First-principles data

GaVO4 (Cmcm) by r2SCAN+U -> calculated band gap 3.59 eV
orthorhombic NbMoTe4 (#31) by r2SCAN+D4 -> calculated band gap 0.00 eV
monoclinic Sc6GeTe5 (#12) by r2SCAN+rVV10 -> calculated band gap 0.00 eV
monoclinic Li2BiTaO6 (#7) by HSE -> calculated band gap 2.63 eV
monoclinic lithium stannate (#15) by G0W0 with spin-orbit coupling -> calculated band gap 5.39 eV
tetragonal lanthanum copper oxyselenide (#129) by DD-r2SCANH with spin-orbit coupling -> calculated band gap 2.81 eV [measured: band gap 2.8 eV (ZrCuSiAs type)]
Ba4Sb2O (P4/nmm) by HSE -> calculated band gap 1.12 eV
hexagonal Ti2TaO2N (#187) by r²SCAN -> calculated band gap 0.00 eV